compound, case, theory, result
polar orthorhombic ZrO2 (space group Pca2_1) with 6.25% of the cations replaced by Nb and 3.12% of the anions replaced by N, "zero stress, one Zr30Nb2O62N2 SQS supercell, coherent switching, oxygen moving across the cation planes, Pbcm pathway", r²SCAN+rVV10, volume per cation at the transition state 33.03 Å3; calculated band gap (at the transition state) 3.61 eV
"yttrium-doped zinc blende ZnO, 4.17% of cation sites, with vacancy compensation on 2.08% of cation sites", "unstressed, disorder represented by a single Zn45Y2O48 quasirandom cell", r²SCAN+rVV10, unit-cell volume per cation site 23.50 Å3
Mg-Hf co-doped wurtzite GaN with 8.33% Mg and 8.33% Hf on the cation sites, "(0001) film, εxx = εyy = -2%, single SQS cell (Ga40Mg4Hf4N48), lowest unconstrained switching pathway found, 48 f.u. switched", r²SCAN+rVV10, volume per cation at the transition state 23.34 Å3; c/a ratio in the transition-state geometry 1.702; calculated band gap (at the transition state) 2.26 eV
"(Sr, Ti)-codoped AlN in the rocksalt structure (8.33% and 8.33% of cation sites, respectively)", "unstressed, disorder represented by a single Al40Sr4Ti4N48 quasirandom cell", r²SCAN+rVV10, unit-cell volume per cation site 18.39 Å3
"La- and Mo-codoped o-Hf0.5Zr0.5O2 (Pca2₁), La at 12.5% and Mo at 6.25% of the cation sublattice", "unstressed, disorder represented by a single Hf13Zr13La4Mo2O64 quasirandom cell", r²SCAN+rVV10, unit-cell volume per cation site 35.18 Å3; mean anion polar displacement (fluorite reference) 0.246 Å
"Hf0.5Zr0.5O2 + 3.12 at.% Ba (cation basis), orthorhombic Pbca, antipolar, with 1.56% of O sites empty to balance the dopant charge", "coherent with the (111) plane of the polar phase at +1% biaxial strain, in its own most stable orientation, one SQS supercell (Zr16Hf15BaO63)", r²SCAN+rVV10, unit-cell volume per cation site 34.21 Å3; average biaxial film stress σf (compressive negative) 4.6 GPa
O-deficient orthorhombic Pca2_1 ZrO2 with uncompensated vacancies on 3.12% of the O sites, "(001) film at +2% biaxial strain, Zr32O62 cell, lowest unconstrained path found for polarization reversal in 32 formula units", r²SCAN+rVV10, volume per cation at the transition state 34.94 Å3; calculated band gap (at the transition state) 1.46 eV
"Hf0.5Zr0.5O2 + 12.5 at.% Sc (cation basis), orthorhombic Pbca, antipolar, with 3.12% of O sites empty to balance the dopant charge", "coherent with the (111) plane of the polar phase at -2% biaxial strain, in its own most stable orientation, one SQS supercell (Hf14Zr14Sc4O62)", r²SCAN+rVV10, unit-cell volume per cation site 32.55 Å3; average biaxial film stress σf (compressive negative) -7.6 GPa